First-principles data

| formula | space group | method | remark | highest-frequency Γ mode without LO–TO splitting [cm⁻¹] | measured |
|---|---|---|---|---|---|
| TaSiC2 | #115 | DFT-PBE | without LO-TO splitting | 707 | - |
| B2 MgAg | - | DFT-PBEsol | without LO-TO splitting | 211 | - |
| L12 Pt3Ag | #221 | DFT-PBE | without LO-TO splitting | 195 | - |
| rocksalt PbSe | - | DFT-PBE | without LO-TO splitting | 31 | zone-centre TO phonon 44 cm⁻¹ (NaCl type, 77 K) |